Crystal; Symmetry; Case; Method; Remark; Result
(Be, Zr) co-doped layered hexagonal GaN with 25% Be and 25% Zr on the cation sites, layers held flat; -; stress-free, one quasi-random Ga24Be12Zr12N48 cell; r²SCAN+rVV10; -; "ECN(Ga) 3.6; average bond length lav of Ga 1.949 Å; ECN(Be) 3.0; average bond length lav of Be 1.732 Å; ECN(Zr) 4.3; average bond length lav of Zr 2.095 Å"
O interstitial near the amorphous Al2O3/amorphous SiO2 interface; -; 2.6 Å into the amorphous Al2O3 from interface 1, bonded to 1 Al + 1 Si at charge +1, bonded to 1 Al + 1 Si at charge -2; HISS; "one site in one model; includes a wider rearrangement of the stack; the defect moves or rebonds away from this site; not converged with the cell's size; an unsure charge correction; its depth differs with its charge; the same calculation in HSE06 missed its lab check"; effective correlation energy U_eff at charge state -1 0.17 eV
Ru(0001) slab with an ordered (2×2) overlayer of O adatoms in threefold hcp positions (¼ monolayer); -; "surface Ru atom (bonded to 9 Ru, and to N of the adsorbate; 1.1 Å below the adsorbate-free surface's top heavy atom) beside reacted SiH2(NHtBu)2 (split into C8H20N2Si (on O and Ru) and 2 × H (on Ru)), coverage 0.57 per nm²"; r²SCAN on r²SCAN+rVV10 geometries; other products may be lower; "ground-state Bader charge of Ru 0.14 e; Q_Bader of Ru (final state, incl. core-hole charge) -0.17 e"
Ag substituting for Al at the Σ3 (112)[1-10] symmetric tilt grain boundary in RhAl with the CsCl structure; -; one solute atom per 0.87 nm²; RPBE; not checked against measurements; ΔE_seg for the lowest-energy segregation site, bulk RhAl substitutional reference (negative = attractive) -0.38 eV
amorphous In-Ga-Zn oxide (In:Ga:Zn = 1:1:2); -; "Ga atom (bonded to 4 O; 3.81 Å from the defect) at an O vacancy holding one H (charge -1; as H on metal; the missing O was bonded to 1 In, 1 Ga and 2 Zn; nearest metals In at 1.7 Å, Zn at 2.1 Å, Zn at 2.2 Å, Ga at 2.6 Å and Ga at 3.5 Å)"; r2SCAN meta-GGA; "such values missed their lab check; a learned potential made the glass; metals trap two of the electrons, and in HSE06 such forms are almost never as stable as charge +1"; "gallium-71 quadrupolar coupling C_Q 8.7 MHz; EFG asymmetry parameter η 0.67"
rutile SnO2; No. 136; silver substituting for tin, charge -1, spin 1, about D2h symmetry, nucleus: Sn with 6 O at 2.06 to 2.07 Å, 5.86 Å from the atom with the most spin, mean of 12 alike; DD-PBE0 on HSE06 geometries; -; site spin magnetisation (Voronoi-cell integration) 0.000 electrons
the product complex of the gas-phase protolysis RuO(OH)2F2 + H2O → RuO(OH)3F + HF; -; singlet; ωB97X-D3(BJ); -; "r(H–F) for the bond made in the reaction 0.95 Å; hydrogen-fluorine bond order from Mayer analysis for the bond that the reaction forms 0.89"
hydroxylated α-Al2O3(1-102) (4.1 terminal OH/nm², 4.1 bridging OH/nm²); -; "band of the bend of OH bonded to three Al (the 2nd highest in wavenumber of 4 such; one mode per cell) at the reacting site after the step O-H* + SiMe3(NMe2) → O-SiMe3* + HNMe2, 1.2 nm² cell"; r²SCAN+rVV10; "such values missed their lab check in r2SCAN+rVV10; the product may have lower forms"; "harmonic frequency 1184 cm^-1; harmonic frequency with H replaced by D 864 cm^-1"
bixbyite-type In2O3(111) with 6.8 HBr per nm² adsorbed on the clean surface; -; reaction HBr(g) → HBr(surface, split or whole), 1.78 nm² cell; RPBE//r²SCAN+rVV10; "not checked against measurements; a rebuilt layer, which a real surface needn't reach"; mean reaction energy between 5.1 nm⁻² and this coverage -0.79 eV
monoclinic HfO2; P21/c; Ta on Hf's site next to interstitial N, charge 0, on the O site with 3 Hf at 2.04 to 2.14 Å, atom: N with 1 O at 1.49 Å, 1 Ta at 2.04 Å and 2 Hf at 2.16 to 2.22 Å, part of the defect; r²SCAN ΔSCF; such values missed their lab check; "N 1s core-level binding energy shift relative to substitutional N on the O site in charge state -1 2.73 eV; initial-state contribution to the N 1s core-level shift relative to substitutional N on the O site in charge state -1 2.49 eV; final-state screening term in ΔEB(N 1s) relative to N_O(q = -1) 0.24 eV"
amorphous Si3N4 with 4.3 NH2 and 4.3 NH per nm²; -; "etch step (*N)SiF3 + HF(g) → *NH + SiF4(g) (HF breaking the last Si-N back bond, with a neighbouring group of the surface as the proton's relay; once the site has reacted with 2 HF), at the Si that starts bonded to F at 1.58, F at 1.58, F at 1.58 and N at 1.67 Å, whose 1.67 Å bond breaks, 1.16 nm² cell"; rev-vdW-DF2//r²SCAN+rVV10; "not checked against measurements; one patch of a glass that a learned potential made; one site of one small amorphous model; the surface is metastable, as it has a lower form"; "energy change on adsorption of the intact reactant (negative if bound) -0.76 eV; ΔE_rxn (separated reactants → separated products, best site found) -0.11 eV"
Al3Ir; No. 194; freestanding (11-20) thin film (t = 1.07 nm), 5 atomic layers, 300 K, current along [1-100]; PBEsol + non-self-consistent spin-orbit coupling on rescaled r²SCAN geometries; not checked against measurements; "Sharvin conductance per unit width with EF shifted by -0.2 eV 4.66 G₀/nm; Sharvin conductance per unit width with EF shifted by -0.1 eV 4.61 G₀/nm; Sharvin conductance per unit width with EF shifted by +0.1 eV 4.64 G₀/nm; Sharvin conductance per unit width with EF shifted by +0.2 eV 4.76 G₀/nm"
solution-phase equilibrium C6H12NO4⁻ + [Zn(H2O)6]²⁺ ⇌ [Zn(C6H12NO4)(H2O)2]⁺ + 4 H2O (solvent: water); -; ligand, in any protonation state: bicinate; LC-ωPBE-D3(BJ)/SMD//B3LYP-D4 with no outer waters; "the same calculation in ωB97M-V/SMD missed its lab check; the method's mean absolute error on like measurements is 10.4 log units"; lg K for complex formation at 25 °C 19.8
amorphous phase of In-Ga-Zn-O with 3:1:1 cation stoichiometry; -; In atom (bonded to 5 O at 2.06 to 2.32 Å), defect-free, quenched sample 8; HSE06 on r²SCAN geometries; "such values missed their lab check, which had only other elements; a learned potential made the glass; the sign means little, as η is near 1"; nuclear quadrupole interaction constant C_Q(¹¹⁵In) 120 MHz
F-43m InSb host with germanium incorporated at 3.12% of the indium lattice positions (4.5×10²⁰ cm⁻³); -; periodic array of neutral dopants, at the undoped r2SCAN+rVV10 lattice, no spin-orbit coupling; LAK on r²SCAN geometries; not checked against measurements; "shift of the lowest split CBM level upon doping -0.255 eV; CB-edge spectral weight in the lowest split level 72 %; ΔE of the second-lowest split CBM level (doped minus undoped) 0.325 eV; spectral weight (split conduction band edge, 2nd-lowest level) 24 %"
an As dangling bond (backed by one As, one Ga and one In) near the interface of Al2O3 on As-terminated In0.5Ga0.5As(001); -; 1.4 Å into the In0.5Ga0.5As from interface 2, the lower As-terminated (001) face of In0.5Ga0.5As against Al2O3, total charge 0, reaction: among the atoms of As-H + HF, a step that breaks As-H, As-H and Al-F and forms As-F and H-H; r2SCAN meta-GGA; "one path at one site in one model; not checked against measurements"; relative energy of the initial configuration (zero: neutral passivated defect alone + gaseous HF) -1.71 eV
amorphous InGaZnO4 with 6.9 OH/nm²; -; "band of the scissor of SiH2 bonded to N and O (mixed with the C-C stretch of CH3 bonded to C; one mode per cell) at the reacting site before the step O-H* + O-SiH2(NEt2)* → (O)2SiH2* + HNEt2 (earlier: SiH2(NEt2)2 binds at O-H and loses NEt2 as HNEt2), 1.2 nm² cell"; rev-vdW-DF2; "such values missed their lab check in r2SCAN+rVV10; one small patch, and a learned potential made the glass"; harmonic frequency 889 cm^-1
amorphous phase of In-Ga-Zn-O with 5:1:6 cation stoichiometry; -; "Zn atom (bonded to 4 O; 3.32 Å from the defect) at an O vacancy (charge 0; the missing O was bonded to 2 In and 2 Zn; nearest metals In at 1.6 Å, In at 1.9 Å, Zn at 2.3 Å, Zn at 2.7 Å and Zn at 2.9 Å)"; r2SCAN meta-GGA; "not checked against measurements; a learned potential made the glass; with the core hole its sign may differ"; "Zn 1s binding energy shift without final-state effects, relative to the Zn average in the defect-free film -0.20 eV; Zn 1s binding energy shift in the initial-state approximation, relative to the same atom without the defect -0.17 eV"
zinc-blende InP; F-43m; interstitial P, net spin 1 μB at charge 0 and 0 μB at charge -1; HISS; such values missed their lab check; "vertical defect-to-conduction-band transition energy, initial charge -1 0.59 eV; vertical emission energy for radiative hole capture at charge state -1 1.14 eV"
monolayer PtSSe on monolayer HfS2, S-Pt-Se from the bottom, in AbC BcA stacking; -; sites lettered from the bottom, anions in capitals, strained to a common lattice; HSE06 on r²SCAN+rVV10 geometries; not checked against measurements; calculated Eg 1.78 eV
dissociation of adsorbed Al(C2H5)3 into adsorbed Al(C2H5)2 and C2H5 on the Al/Co-terminated CoAl(110) surface bearing 4.4 Cl atoms per nm²; -; 0.91 nm² cell; r²SCAN+rVV10//rev-vdW-DF2; "the same calculation in rev-vdW-DF2 missed its lab check on clean surfaces' barriers; the layer rearranges into a higher form than its reference, and a lower one may exist; an adsorbed state may be short-lived; it may split as it lands; the saddle has no imaginary mode on a rigid slab; the slab's lower magnetic state isn't used"; activation energy from the adsorbed reactant 0.21 eV
RhCl(CO)2* dissociation into RhCl(CO)* and CO* on O-precovered Rh(211) (7.5 O/nm²); -; 1.07 nm² cell; harmonic transition-state theory on optB88-vdW//rev-vdW-DF2; "the same calculation in rev-vdW-DF2 missed its lab check on clean surfaces' barriers; the layer rearranges into a higher form than its reference, and a lower one may exist; the barrier may be too high, as the path starts above the reactants' lowest state; may be too fast, as any rise to the separated fragments isn't counted"; "log10 of the forward rate constant in s⁻¹ at 200 °C 7.6; log10 of the forward rate constant in s⁻¹ at 300 °C 8.6; log10 of the forward rate constant in s⁻¹ at 400 °C 9.3"
(Zn, Hf) co-doped layered hexagonal Al0.67Sc0.33N with 2.08% Zn and 2.08% Hf on the cation sites, layers held flat; -; stress-free, one quasi-random Al30Sc16HfZnN48 cell; HSE06 on r²SCAN+rVV10 geometries; not checked against measurements; total energy difference with respect to the wurtzite phase 66.2 meV per formula unit
3C-SiC; -; tungsten substituting for silicon, neutral, 2 unpaired electrons, 1e20 defects/cm³; HSE06 (partly with r²SCAN force constants) + T-matrix and Boltzmann transport; "the same calculation in r2SCAN missed its lab check; leaves out scattering by the defect's spin or reorientation; from a small supercell, whose images affect the defect strongly"; "mean inverse phonon lifetime at 2 THz from the defect mass difference alone 3.2 ns⁻¹; mean inverse phonon lifetime at 3 THz from the defect mass difference alone 39 ns⁻¹; mean inverse phonon lifetime at 4 THz from the defect mass difference alone 600 ns⁻¹; mean inverse phonon lifetime at 6 THz from the defect mass difference alone 140 ns⁻¹; mean inverse phonon lifetime at 8 THz from the defect mass difference alone 67 ns⁻¹; mean inverse phonon lifetime at 12 THz from the defect mass difference alone 63 ns⁻¹"